Task: estimate the r2SCAN+SOC result for carbon replacing boron in cubic YB6 (yttrium hexaboride) (Pm-3m) (1 out of 24).
Answer: electronic density of states near the Fermi level (within about 0.4 eV) 0.123 states/eV per atom

Task: estimate the r2SCAN+rVV10 result for selenium replacing tantalum in 1T-tantalum disulphide (1 out of 9).
Answer: electronic density of states near the Fermi level (within about 0.4 eV) 0.381 states/eV per atom

Q: What does HSE06 hybrid DFT give for the neutral niobium vacancy (site 1 of 2) in a sheet of SnTiNb2S8 (36-atom simulation cell)?
A: The electronic density of states near the Fermi level (within about 0.4 eV) is 0.157 states/eV per atom.

Q: What does r2SCAN meta-GGA give for tetragonal Ca6ZnGa (I4/mmm)?
A: The electronic density of states near the Fermi level (within about 0.4 eV) is 0.757 states/eV per atom.